Calculated properties

## adsorbate-free Mo (110) facet, C atom (bonded to H and 2 C, and to Mo of the surface; C-C 1.43 to 1.46 Å, C-surface Mo 2.21 Å; one of 2 alike) of intact adsorbed benzaldehyde, adsorbate coverage of 0.89 per nm²
r2SCAN ΔSCF on r2SCAN+rVV10 geometries results
remark: not checked against measurements
core-level C 1s binding-energy shift (relative to C bonded to H and 2 C in gaseous benzaldehyde, C-C 1.38 to 1.39 Å, after adding the adsorbate-free surface's work function): -2.12 eV
initial-state part of the C 1s shift (relative to C bonded to H and 2 C in gaseous benzaldehyde, C-C 1.38 to 1.39 Å, after adding the adsorbate-free surface's work function): 0.74 eV
final-state (screening) part of the C 1s shift (relative to C bonded to H and 2 C in gaseous benzaldehyde, C-C 1.38 to 1.39 Å, after adding the adsorbate-free surface's work function): -2.86 eV

## adsorbate-free Ru (0001) facet, C atom (bonded to 3 H and Si) of intact adsorbed SiMeCl3, adsorbate coverage of 0.99 per nm²
PBEsol ΔSCF on r2SCAN+rVV10 geometries results
remark: not checked against measurements; at best metastable, as a reacted form is lower
core-level C 1s binding-energy shift (relative to C bonded to 3 H and Si in gaseous SiMeCl3, after adding the adsorbate-free surface's work function): -1.11 eV

## amorphous SiO2 bearing 4.1 OH groups per square nanometer, C atom (in C3H8HfN; bonded to 3 H and N) of the adsorbed product of the step O-H* + (O)2Hf(NEtMe)2* → (O)3Hf(NEtMe)* + HNEtMe (earlier: Hf(NEtMe)4 binds at O-H and loses NEtMe as HNEtMe, then the grafted group loses NEtMe as HNEtMe to another O-H), adsorbate coverage of 0.69 per nm²
PBEsol ΔSCF on r2SCAN+rVV10 geometries results
remark: not checked against measurements; one small patch, and a learned potential made the glass; the surface is metastable, as it has a lower form; the product may have lower forms
carbon 1s core-electron binding-energy shift relative to C bonded to 3 H and N in gaseous Hf(NEtMe)4, averaged over 4 such atoms: 0.52 eV

## pristine AlN(10-10), C atom (in C4H12NSi; bonded to 3 H and N; one of 2 alike) of reacted SiMe2(NMe2)2 (split into C4H12NSi (on Al and N) and C2H6N (on Al)), adsorbate coverage of 1.08 per nm²
HSE06 ΔSCF on r2SCAN+rVV10 geometries results
remark: not checked against measurements; other products may be lower
C 1s binding energy shift relative to C bonded to 3 H and one N in gas-phase SiMe2(NMe2)2: -0.04 eV

## adsorbate-free Pt (111) facet, C atom (in C2H5Zn; bonded to 2 H, C and Zn) of the adsorbed product of the step ZnEt2 → ZnEt* + Et*, adsorbate coverage of 0.94 per nm²
RPBE ΔSCF on r2SCAN+rVV10 geometries results
remark: not checked against measurements; the program warned about the relaxation's electronic state; the product may have lower forms
core-level C 1s binding-energy shift (relative to C bonded to 2 H, C and Zn in gaseous ZnEt2, after adding the adsorbate-free surface's work function): -1.07 eV

## hydroxylated monoclinic HfO2(-111), with 2.3 terminal OH and 2.3 bridging OH per nm², C atom (in C5CrO5; bonded to O and Cr; C-O 1.15 Å, C-Cr 1.84 Å) of the adsorbed product of the step Cr(CO)6 → Cr(CO)5* + CO, coverage 0.76 per nm²
PBEsol ΔSCF on r2SCAN+rVV10 geometries results
remark: not checked against measurements; the product may have lower forms; less sure, as electrons probably drifted into a level that the hole pulls down
XPS chemical shift of C 1s vs. C bonded to O and Cr in the free Cr(CO)6 molecule: -1.79 eV

## bare β-Si3N4 (0001) surface, C atom (bonded to 3 H and C; 3.5 Å above the adsorbate-free surface's top heavy atom; one of 3 alike) of intact adsorbed SiH2(NEt2)2, adsorbate coverage of 0.67 per nm²
HSE06 ΔSCF on r2SCAN+rVV10 geometries results
remark: not checked against measurements; the surface is metastable, as it has a lower form; partly dissociated, with a bond stretched by over 18%; at best metastable, as a reacted form is lower
C 1s CLS referenced to C bonded to 3 H and C in the free SiH2(NEt2)2 molecule: 0.60 eV

## hydroxylated cubic bixbyite In2O3(111) (3.4 bridging OH/nm²), C atom (in C4H12NSi; bonded to 2 H, N and C; one of 2 alike) of the adsorbed product of the step O-H* + SiH2(NEt2)2 → O-SiH2(NEt2)* + HNEt2, adsorbate coverage of 0.56 per nm²
r2SCAN ΔSCF on r2SCAN+rVV10 geometries results
remark: not checked against measurements; the product may have lower forms
shift in C 1s binding energy relative to C bonded to 2 H, N and C in gas-phase SiH2(NEt2)2 (BDEAS): -1.17 eV
initial-state part of the C 1s shift (relative to C bonded to 2 H, N and C in gaseous SiH2(NEt2)2): -0.07 eV
final-state (screening) part of the C 1s shift (relative to C bonded to 2 H, N and C in gaseous SiH2(NEt2)2): -1.10 eV

## SiO2/4H-SiC (polar faces), C atom (bonded to 4 Si at 1.83 to 2.18 Å; 3.1 Å from the defect's centre; 1.3 Å into the 4H-SiC from the interface at the Si face (0001) of 4H-SiC) at a C vacancy (charge -2; 3.8 Å into the 4H-SiC from the interface at the Si face (0001) of 4H-SiC) in a stack
HSE06 ΔSCF results
remark: atoms' shifts narrowly missed their lab check; one small model of the interface
C 1s binding energy minus its average over interior sites of the 4H-SiC without the defect: -1.28 eV

## fluorinated wurtzite ZnO(10-10) with 11.9 F per nm², C atom (bonded to 3 H and N; one of 4 alike) of intact adsorbed SiMe2(NMe2)2, adsorbate coverage of 0.75 per nm²
PBEsol ΔSCF on r2SCAN+rVV10 geometries results
remark: not checked against measurements; the surface is metastable, as it has a lower form; a bond of the surface opens
C 1s binding energy shift relative to C bonded to 3 H and one N in gas-phase SiMe2(NMe2)2: 0.70 eV

## gaseous butylamine (BuNH2), C atom (bonded to 2 H, N and C), free molecule
CCSD(T) with a fixed core hole on r2SCAN+rVV10 geometries results
C 1s CLS relative to C coordinated to 4 H in an isolated CH4 molecule: 0.41 eV

## surface-hydroxylated m-ZrO2(-111) (4.5 OH_br/nm²), C atom (bonded to H and 2 C; one of 3 alike) of intact adsorbed ZrCp(NMe2)3, adsorbate coverage of 0.75 per nm²
PBEsol ΔSCF on r2SCAN+rVV10 geometries results
remark: not checked against measurements; partly dissociated, with a bond stretched by over 18%; a bond of the surface opens
core-level shift of C 1s relative to C bonded to H, 2 C and Zr in gaseous ZrCp(NMe2)3: -1.56 eV

## bare Al(111), C atom (in C4H10AlO; bonded to 3 H and C; one of 2 alike) of the adsorbed product of the step AlMe2(OiPr) → AlMe(OiPr)* + Me*, coverage 0.91 per nm²
r2SCAN ΔSCF on r2SCAN+rVV10 geometries results
remark: not checked against measurements; the product may have lower forms; the hole is probably overscreened in this small cell
core-level C 1s binding-energy shift (relative to C bonded to 3 H and C in gaseous AlMe2(OiPr), after adding the adsorbate-free surface's work function): -0.75 eV
final-state (screening) part of the C 1s shift (relative to C bonded to 3 H and C in gaseous AlMe2(OiPr), after adding the adsorbate-free surface's work function): -1.70 eV

## bare CoSi2(111), ending in a Si-Co-Si trilayer, C atom (bonded to H and 2 C; one of 4 alike) of intact adsorbed ZrCp(NMe2)3, coverage 0.91 per nm²
RPBE ΔSCF on r2SCAN+rVV10 geometries results
remark: not checked against measurements; partly dissociated, with a bond stretched by over 18%; the hole is probably overscreened in this small cell; a charge-transfer final state, so the main line may lie higher
core-level C 1s binding-energy shift (relative to C bonded to H, 2 C and Zr in gaseous ZrCp(NMe2)3, after adding the adsorbate-free surface's work function): -0.81 eV

## amorphous InGaZnO4 bearing 6.9 OH groups per square nanometer, C atom (in C2H5Al; bonded to 2 H, C and Al) of the adsorbed product of the step O-H* + O-AlEt2* → (O)2AlEt* + C2H6 (earlier: AlEt3 monomer binds at O-H and loses Et as C2H6), adsorbate coverage of 0.86 per nm²
HSE06 ΔSCF on r2SCAN+rVV10 geometries results
remark: not checked against measurements; one small patch, and a learned potential made the glass; the surface is metastable, as it has a lower form; the product may have lower forms
carbon 1s core-electron binding energy shift (ΔCEBE) from C bonded to 2 H, C and Al in an isolated Al(C₂H₅)₃ molecule: -1.60 eV

## hydroxylated anatase TiO2 (001) facet with 4.7 singly coordinated OH groups per nm², C atom (in C11H19O2Ti; bonded to 3 H and O) of the adsorbed product of the step O-Ti(C5Me5)(OMe)2* + H2O → O-Ti(C5Me5)(OH)(OMe)* + MeOH (earlier: Ti(C5Me5)(OMe)3 binds at O-H and loses OMe as MeOH), adsorbate coverage of 0.78 per nm²
PBEsol ΔSCF on r2SCAN+rVV10 geometries results
remark: not checked against measurements; the real surface's full reconstruction is left out; the product may have lower forms
core-level C 1s binding-energy shift (relative to C bonded to 3 H and O in gaseous Ti(C5Me5)(OMe)3): 0.26 eV